Calculated properties

formula & case & theory & remark & min. Ru-Al bond distance [Å] & longest Ru–Al bond [Å] & shortest Ru–Ru bond length [Å] & d$_{max}$(Ru–Ru) [Å] & Ru–F bond length to the adsorbate [Å] \\
\hline
bare RuAl(110) & surface Ru atom (bonded to 6 Al and 4 Ru, and to F of the adsorbate; 0.1 Å above the adsorbate-free surface's top heavy atom; one of 3 alike) beside reacted WF6 (split into F4W (on Al and Ru) and 2 × F (on Al and Ru)), coverage 1.00 per nm² & r2SCAN+rVV10 & other products may be lower & 2.51 & 2.62 & 2.97 & 3.02 & 2.32 \\